Simulation summary

crystal  case  theory  remark  E<sub>seg</sub> relative to a substitutional site in bulk Ru (negative if bound) [eV]
W at the (21-31) twin boundary in hcp Ru  substituting on the most compressed Ru site, one solute atom per 0.93 nm²  r2SCAN  this method missed its lab check  0.13